SiH₃N(CH₃)₂ adsorbed at 3.8 N(CH₃)₂ nm⁻² precoverage on the Ni-terminated δ-Ni₂Si(100) surface (axes b<a<c), periodic surface cell of 1.05 square nanometres | RPBE//rev-vdW-DF2 (remark: a rough estimate, and no saddle; the path's top lies elsewhere) | energy required to push the molecule through the adsorbed layer, relative to the gas: 1.75 eV
SiH₃N(CH₃)₂ adsorbate on the Si termination of NbSi₂(101̄2) with an existing CH₃ adlayer (7.8 CH₃ nm⁻²), periodic surface cell of 1.53 square nanometres | RPBE//rev-vdW-DF2 (remark: may include a further rebuilding of the surface; a rough estimate, and no saddle; the path's top lies elsewhere) | energy required to push the molecule through the adsorbed layer, relative to the gas: 1.47 eV
H₂ on Al/Rh-terminated RhAl(110) in the presence of preadsorbed CH₃ (8.9 × 10¹⁴ cm⁻²), periodic surface cell of 1.01 square nanometres | rev-vdW-DF2 (remark: a rough estimate, and no saddle) | energy required to push the molecule through the adsorbed layer, relative to the gas: 0.41 eV
Al(N(CH3)2)3 adsorbed on Al-terminated θ-CuAl2(001) precovered with 3.8 N(CH3)2 per nm², 1.83 nm² cell | RPBE//rev-vdW-DF2 (remark: a rough estimate, and no saddle) | energy required to push the molecule through the adsorbed layer, relative to the gas: 1.19 eV